Ge (germanium), complex formed by N on a lattice site and Ga on a lattice site, at the measured lattice, charge -1, spin 1/2, about C3v symmetry, nucleus: Ge with 4 Ge at 2.44 to 2.50 Å, 2.5 Å from the atom with the most spin, mean of 6 alike; r2SCAN on HSE06 geometries (remark: the cell is far too small for this state; sensitive to the k-mesh; rough, as it's sensitive to the k-mesh; the isotropic part lacks core polarization); isotropic ⁷³Ge hyperfine constant: -13.5 MHz; anisotropic ⁷³Ge hyperfine coupling constant b (A∥ = a + 2b): -0.72 MHz